Computed values

We ran r²SCAN+rVV10 on Cu$_{6}$Sn$_{5}$(001) with an YIr$_{2}$(110) overlayer and found that its work of separation is 3.18 J/m^2, its shortest interatomic distance across the interface is 2.50 Å and its contact potential difference Φ(film) − Φ(substrate) is 0.00 eV.